orthorhombic NiO₂Sr (space group Pmmn)
functional: r2SCAN+U
shear modulus: 65 GPa
Young's modulus E: 165 GPa

MgSiBP3 (space group Cc)
functional: r2SCAN meta-GGA
enthalpy of formation: -0.37 eV/atom

RePt2 (space group P-3m1), (0001) surface
functional: DFT-LDA
work function Φ: 5.40 eV

Y2Al2C3 (space group R-3m), (01-15) surface
functional: r2SCAN meta-GGA
surface energy γ: 1.33 J/m2